Simulation summary

LDA (VWN) run on LaYBi2Se4 (P4/mmm) (remark: doubtful: it includes the strain energy of another functional's geometry) finished: LaY3Se4–LaBi3Se4 mixing energy (Pm-3m endmembers as reference) = 54.36 meV atom⁻¹